Calculated properties

DFT-PBE gives a 2D sheet of ScVTe<sub>10</sub> (under an in-plane biaxial strain of +0.8%) (remark: doubtful) a workfunction of 4.8 eV.

rev-vdW-DF2 predicts that a 2D sheet of ReMoS<sub>2</sub>Se<sub>2</sub> (under an in-plane biaxial strain of +1.5%) (remark: doubtful) has a workfunction of 4.3 eV.

PBE+D3(BJ) predicts that a 2D sheet of GeSSe (under an in-plane biaxial strain of -1%) (remark: doubtful) has a workfunction of 5.8 eV.

DFT (LDA) gives a 2D sheet of SnSTe (remark: doubtful) a workfunction of 5.3 eV.